Simulation summary

Zr adatom on free-standing 1L 1H-MoTe2 with one top-face Te atom exchanged for O, as adsorbed, incident from above by r2SCAN+rVV10 (remark: the spin state depends on the k-mesh) -> atomic moment of zirconium by Hirshfeld analysis 0.16 μ_B, net spin magnetization 2 μ_B